DFT results

formula & space group & case & theory & remark & result & observed \\
\hline
InGaSe$_{2}$ & - & sheet, +2.4% biaxial strain in its plane & HSE06@PBE & - & calculated minimum direct band gap 2.028 eV & - \\
cubic perovskite caesium lead fluoride & - & +1.5% biaxial strain in the (001) plane, other dimensions held & PBE+D3 & - & energy relative to the unstrained structure 3.267 meV/atom; half-trace of the in-plane stress tensor (compression negative) 1.441 GPa & - \\
h-BN & P63/mmc & - & LDA & - & calculated energy gap 3.36 eV & band gap = 5.9 eV (hexagonal) \\
MnO & I-4m2 & -1.5% biaxial strain in the (001) plane & LDA & doubtful: the average over energy may be far from the value at the Fermi level itself, and can even change the other way & electronic DOS in a window of about ±0.4 eV centered on the Fermi energy 0.126 states/eV per atom & - \\
Ge$_{2}$HfSiN$_{4}$O$_{2}$ & P1 & - & PBEsol & - & calculated minimum direct band gap 2.754 eV & - \\
Pb$_{2}$SnS$_{2}$Se & I4mm & +1.5% uniaxial strain along [100] & PBEsol & - & energy relative to the unstrained structure 1.073 meV/atom; tension-positive uniaxial stress 0.899 GPa & - \\
antifluorite dipotassium monoxide & - & - & PBEsol & - & volumetric mass density 2.447 g/cm³; average nearest-neighbor distance 2.748 Å; lattice parameter a 6.347 Å; avg. NN distance at the K site (4 neighbors) 2.748 Å & density = 2.3 g/cm³ (298 K), a = 6.436 Å (anti-fluorite, 298 K) \\
Au$_{4}$Al$_{5}$Sn$_{3}$ & P$\bar{4}$2m & - & PBE & - & E$_{form}$ -0.28 eV/atom & - \\